Computed values

| crystal | system | theory | remark | result |
|---|---|---|---|---|
| α-cristobalite SiO2(101) with 4.9 single silanols per nm² | reaction In-O-H* + InMe3 → In-O-InMe2* + CH4 (next cycle's ligand exchange; following O-H* + InMe3 → O-InMe2* + CH4 and then O-InMe2* + H2O → O-InMe(OH)* + CH4 and then O-InMe(OH)* + H2O → O-In(OH)2* + CH4; the grafted In is bonded to one O and one OH of the surface), 1.63 nm² cell | HSE06-D3(BJ)//r2SCAN+rVV10 | not checked against measurements; the reference surface relaxed to a lower form; the starting fragment isn't quite the equation's | adsorption energy prior to reaction (negative values indicate binding) -0.87 eV |
| Ge(100)-(2×1), with one H on each dimer atom | etch step (*Ge)2(*GeH)Ge(OH) + H2O(g) → (*Ge)(*GeH)Ge(OH)2 + *GeH (H2O breaking the Ge-Ge back bond), 1.28 nm² cell | HSE06-D3(BJ)//r2SCAN+rVV10 | not checked against measurements | pre-reaction adsorption energy (negative = favorable) -0.46 eV; energy change on forming the product from the separated reactants 0.57 eV |